First-principles data

- substitutional N at the O site in amorphous InGaZnO₄ quenched at 270 K/ps: HSE06 (remark: a learned potential made the glass; not checked against measurements, and a related check on crystals missed; the sites that gave a value needn't be typical) site-to-site spread (1σ) in the reaction energy of filling V_O from ½N₂ (empty q = 0, filled q = -1, EF at the CBM) 0.54 eV, site-to-site spread (1σ) in the reaction energy of filling V_O from ½N₂ (empty q = +2, filled q = -1, EF at the CBM) 0.94 eV